First-principles data

Formula & System & Theory & Remark & Shift of the valence band edge on doping (aligned at the host's cores) [eV] & Spectral weight kept by the valence band edge [%] & Share of the valence band edge on C [%] & Spin splitting of the valence band edge (minority minus majority) [eV] & Shift of the conduction band edge on doping (aligned at the host's cores) [eV] & Spectral weight kept by the conduction band edge [%] \\
\hline
crystalline AlAs (F-43m) containing 6.25 C_Al impurities per hundred Al sites (1.4×10²¹ cm⁻³) & neutral dopants on a regular lattice, r2SCAN cell of the dopant-free crystal, SOC off & TASK on r²SCAN geometries & not checked against measurements & 0.068 & 95 & 1.1 & 0.035 & -0.047 & 89 \\